First-principles data

Formula, System, Functional, Remark, Result
Hf2Si2O5N2 in non-crystalline form, "reaction Hf-O + HBr → Hf-Br + H-O of one molecule with one Hf-O bond, at one 2.02 Å bond picked for a low transition state, with the attacked Hf bonded to 3 O and 2 N, and the leaving O to 1 Si and 1 Hf at an angle of 104° to the bond", r2SCAN+rVV10, "barely checked against measurements; a learned potential made the glass; probably about 0.2 eV too low, to judge by coupled cluster on molecules; the search is unsure in glasses with a metal; the attacked bond doesn't fully break", E_TS (vs. free gas + empty glass) 0.55 eV; E_TS − E(lowest state of the molecule beside the bond) 0.14 eV
reaction Mo(C6H6)2* → Mo(cyclo[CCHCHCHCHCH])(C6H6)* + H* on Mo(321) precovered with 10.8 H per nm², 1.67 nm² cell, RPBE//rev-vdW-DF2, the clean surface was searched harder than the layer; it binds differently on the clean surface, "TS energy shift, covered minus clean surface, gas-referenced 2.55 eV"
"rearranged form of bare monoclinic HfO2(001), then modified (added HCl: 0.9 per nm²)", "recoil ejection of OH from the surface, kick along the outward normal to the group OH as a whole, which has 2 O-Hf bonds to the surface and whose O lies 0.94 Å below the highest atom, 1.06 nm² cell at 0 K", r2SCAN meta-GGA, -, mean O-Hf bond length between it and the substrate before the kick 2.16 Å; O-H bond length within the group before the kick 0.96 Å; net charge of the group from Bader analysis before the impulse -0.67 e; q_Bader of the kicked O (before the kick) -1.35 e; mean Bader charge on the bonded Hf neighbors before the kick 2.58 e
surface reaction HCOOH* → CHOH* + O* over Ir(111) in the presence of 3.1 adsorbed acac groups per nm², "1.61 nm² cell, acac: acetylacetonate", harmonic transition-state theory on optB88-vdW//rev-vdW-DF2, "the same calculation in rev-vdW-DF2 missed its lab check on clean surfaces' barriers; the layer rearranges into a lower form than its reference; the layer has a lower arrangement that the search missed; counts from the reactant's rearranged layer; the top may be too high, as its layer is in a higher form than the reactant's; the search may have missed a lower arrangement of the layer", "log10 of the forward rate coefficient in s⁻¹ at 200 °C -8.7; log10 of the forward rate coefficient in s⁻¹ at 300 °C -5.4; log10 of the forward rate coefficient in s⁻¹ at 400 °C -3.0; log10 of the site-normalized backward rate constant in s⁻¹ at unit coverages, 300 °C 6.9"